Calculated properties

Q: What does LAK on r2SCAN geometries give for an O atom (neighbours Ga at 1.86 Å (which has 4 O), Zn at 1.90 Å (4 O), Ga at 1.98 Å (4 O); 2.57 Å from the defect) at an O vacancy (charge +1; the missing O was bonded to 2 Ga and 1 Zn; nearest metals Ga at 1.7 Å, Ga at 2.5 Å, Zn at 2.6 Å, Ga at 2.9 Å and Ga at 3.5 Å) in non-crystalline In–Ga–Zn oxide with [In]:[Ga]:[Zn] = 1:4:1 (remark: not checked against measurements; a learned potential made the glass; it may ionize in a larger cell; this form is never the stable one in HSE06)?
A: The isotropic ¹⁷O hyperfine coupling is -120 MHz, the principal ¹⁷O hyperfine value (smallest in size) is -113 MHz, the principal ¹⁷O hyperfine value (middle in size) is -113 MHz and the principal ¹⁷O hyperfine value (largest in size) is -134 MHz.

Task: estimate the HSE06 on r2SCAN geometries result for an O atom (neighbours Ga at 1.94 Å (which has 3 O), Zn at 1.97 Å (4 O), In at 2.12 Å (5 O), Zn at 2.14 Å (4 O); 3.43 Å from the defect) at an O vacancy holding one H (charge 0; as H on metal; the missing O was bonded to 1 Ga and 2 Zn; nearest metals Ga at 1.9 Å, Zn at 1.9 Å, Zn at 2.2 Å, Zn at 3.4 Å and Ga at 3.8 Å) in amorphous form of InGaZnO4 (remark: not checked against measurements; a learned potential made the glass; it may ionize in a larger cell; this form is never the stable one in HSE06).
Answer: isotropic ¹⁷O hyperfine coupling -125 MHz, principal ¹⁷O hyperfine value (smallest in size) -113 MHz, principal ¹⁷O hyperfine value (middle in size) -114 MHz and principal ¹⁷O hyperfine value (largest in size) -148 MHz

Q: What does HSE06 on r2SCAN geometries give for an O atom (neighbours Ga at 1.83 Å (which has 3 O), Ga at 1.95 Å (5 O), In at 2.23 Å (6 O); 2.86 Å from the defect) at an O vacancy (charge +1; the missing O was bonded to 2 In and 1 Ga; nearest metals Ga at 1.8 Å, In at 2.1 Å, In at 2.3 Å, In at 3.2 Å and Ga at 3.3 Å) in In-Ga-O in the amorphous phase (In:Ga at. ratio 2:1) (remark: not checked against measurements; a learned potential made the glass; the structure isn't a minimum in HSE06; it may ionize in a larger cell; this form is never the stable one in HSE06)?
A: The isotropic ¹⁷O hyperfine coupling is -67.5 MHz, the principal ¹⁷O hyperfine value (smallest in size) is -56.3 MHz, the principal ¹⁷O hyperfine value (middle in size) is -57.0 MHz and the principal ¹⁷O hyperfine value (largest in size) is -89.2 MHz.

Q: What does HSE06 on r2SCAN geometries give for an O atom (neighbours Ga at 1.93 Å (which has 4 O), In at 2.10 Å (3 O), In at 2.10 Å (5 O), Zn at 2.30 Å (5 O); 3.19 Å from the defect) at an O vacancy holding one H (charge 0; as H on metal; the missing O was bonded to 3 In and 1 Zn; nearest metals In at 1.9 Å, In at 2.4 Å, Zn at 2.5 Å, In at 2.6 Å and Zn at 3.6 Å) in non-crystalline In–Ga–Zn oxide with [In]:[Ga]:[Zn] = 4:2:3 (remark: not checked against measurements; a learned potential made the glass; it may ionize in a larger cell; this form is never the stable one in HSE06)?
A: The isotropic ¹⁷O hyperfine coupling is -65.1 MHz, the principal ¹⁷O hyperfine value (smallest in size) is -54.8 MHz, the principal ¹⁷O hyperfine value (middle in size) is -55.0 MHz and the principal ¹⁷O hyperfine value (largest in size) is -85.6 MHz.

Q: What does LAK on r2SCAN geometries give for an O atom (neighbours Zn at 1.90 Å (which has 2 O), In at 2.07 Å (5 O), In at 2.13 Å (5 O); 3.03 Å from the defect) at an O vacancy holding one H (charge 0; as H on metal; the missing O was bonded to 1 Ga and 3 Zn; nearest metals Zn at 1.5 Å, Zn at 1.9 Å, Zn at 2.3 Å, Ga at 2.5 Å and In at 3.6 Å) in amorphous In-Ga-Zn oxide (In:Ga:Zn = 1:3:6) (remark: not checked against measurements; a learned potential made the glass; it may ionize in a larger cell; this form is never the stable one in HSE06)?
A: The isotropic ¹⁷O hyperfine coupling is -51.4 MHz, the principal ¹⁷O hyperfine value (smallest in size) is -43.6 MHz, the principal ¹⁷O hyperfine value (middle in size) is -43.8 MHz and the principal ¹⁷O hyperfine value (largest in size) is -66.7 MHz.

Q: What does LAK on r2SCAN geometries give for an O atom (neighbours Ga at 1.94 Å (which has 5 O), Zn at 2.02 Å (4 O), Ga at 2.03 Å (4 O), In at 2.31 Å (4 O); 1.83 Å from the defect) at an O vacancy with one H 3.8 Å away (charge 0; as H on metal; the missing O was bonded to 1 In and 2 Ga; the metals nearest to the vacant site are In at 1.5 Å, Ga at 1.8 Å, Zn at 2.3 Å, Ga at 2.8 Å and Zn at 3.7 Å) in non-crystalline In–Ga–Zn oxide with [In]:[Ga]:[Zn] = 1:2:1 (remark: not checked against measurements; a learned potential made the glass; this form is never the stable one in HSE06)?
A: The isotropic ¹⁷O hyperfine coupling is -45.6 MHz, the principal ¹⁷O hyperfine value (smallest in size) is -32.9 MHz, the principal ¹⁷O hyperfine value (middle in size) is -33.1 MHz and the principal ¹⁷O hyperfine value (largest in size) is -70.9 MHz.

Task: estimate the LAK on r2SCAN geometries result for an O atom (neighbours Ga at 1.85 Å (which has 4 O), Ga at 1.89 Å (4 O), Ga at 1.99 Å (4 O); 2.43 Å from the defect) at an O vacancy holding one H (charge 0; as H on metal; the missing O was bonded to 3 Ga; nearest metals Ga at 1.6 Å, Ga at 1.9 Å, Ga at 2.3 Å, In at 3.3 Å and In at 3.7 Å) in In-Ga-O in the amorphous phase (In:Ga at. ratio 1:2) (remark: not checked against measurements; a learned potential made the glass; it may ionize in a larger cell; this form is never the stable one in HSE06).
Answer: isotropic ¹⁷O hyperfine coupling -90.0 MHz, principal ¹⁷O hyperfine value (smallest in size) -83.0 MHz, principal ¹⁷O hyperfine value (middle in size) -83.0 MHz and principal ¹⁷O hyperfine value (largest in size) -104 MHz

Task: estimate the LAK on r2SCAN geometries result for an O atom (neighbours Ga at 1.87 Å (which has 4 O), Zn at 1.94 Å (3 O), Zn at 2.11 Å (4 O), In at 2.26 Å (5 O); 2.51 Å from the defect) at an O vacancy with one H 2.1 Å away (charge 0; as H on metal; the missing O was bonded to 1 In, 1 Ga and 2 Zn; the metals nearest to the vacant site are Zn at 1.6 Å, Zn at 1.9 Å, In at 2.2 Å, Ga at 3.0 Å and Ga at 3.5 Å) in non-crystalline In–Ga–Zn oxide with [In]:[Ga]:[Zn] = 1:1:2 (remark: not checked against measurements; a learned potential made the glass; it may ionize in a larger cell; this form is never the stable one in HSE06).
Answer: isotropic ¹⁷O hyperfine coupling -28.2 MHz, principal ¹⁷O hyperfine value (smallest in size) -22.7 MHz, principal ¹⁷O hyperfine value (middle in size) -22.9 MHz and principal ¹⁷O hyperfine value (largest in size) -38.9 MHz